rhombohedral AcGaF6 [#166] / r²SCAN shifted to the HSE06 gap / n(E ⊥ c) at 589 nm: 1.55 / refractive index along the c axis at 589 nm: 1.58
CsRbSiTeS2 [C2/m] / r²SCAN+rVV10 / density of states effective mass for electrons: 1.2 m0 / NC (300 K): 3.2e+19 cm^-3 / spacing of the two lowest CBs: 0.46 eV / effective mass of a hole (m*h): 1.1 m0 / hole DOS effective mass: 1.2 m0 / effective DOS Nv (T = 300 K): 3.1e+19 cm^-3
tetragonal ScZrRuGa [#99] / r2SCAN / interband contribution to ε2 at 3 eV: 17 / interband contribution to ε2 at 5 eV: 13
trigonal CsKPbCl6 [#149] / r²SCAN+rVV10 / volume per atom: 37.4 Å^3/atom
MgAg3Al2 [P63/mmc] / r2SCAN / modulus of the aluminum nuclear quadrupole coupling e²Qq/h: 6.56 MHz / frequency of the uppermost Al NQR line: 1.97 MHz
orthorhombic FrLi2At3 [#63] / r²SCAN+rVV10 / volume per atom: 41.1 Å^3/atom
monoclinic Tl3LaTm2Te6 [#12] / r²SCAN+rVV10 / CBM effective mass: 0.70 m0
triclinic C17H12Br2S5 [#2] / r²SCAN+rVV10 / Bader volume averaged over C sites: 10.6 Å3 / Bader volume averaged over H sites: 6.6 Å3 / Bader volume averaged over S sites: 26.3 Å3 / Bader volume averaged over Br sites: 35.9 Å3
cubic HfNiPtIn [#216] / r2SCAN / Hf 5d contribution to N(EF) in states per eV per Hf atom: 0.70 / Ni 3d contribution to N(EF) in states per eV per Ni atom: 0.76 / Pt 5d contribution to N(EF) in states per eV per Pt atom: 0.30 / In 5s contribution to N(EF) in states per eV per In atom: 0.031 / In 5p contribution to N(EF) in states per eV per In atom: 0.33
trigonal Li3YBi2 [#164] / r2SCAN / modulus of elasticity in shear: 31.8 GPa / Young modulus: 76.0 GPa / transverse contraction ratio: 0.20 / D_calc: 6.44 g/cc / inverse volume compressibility: 41.7 GPa / universal anisotropy: 0.84
orthorhombic TaWMo2 [#71] / r2SCAN / formation energy: -0.10 eV/atom
orthorhombic CaAu2Ge [#63] / r2SCAN / main component Vzz of the EFG tensor at Ca: -1.34 ×10²¹ V/m² / ηQ(Ca): 0.38 / modulus of the calcium nuclear quadrupole coupling e²Qq/h: 1.33 MHz / frequency of the uppermost Ca NQR line: 0.280 MHz / main component Vzz of the EFG tensor at Ge: 3.32 ×10²¹ V/m² / ηQ(Ge): 0.83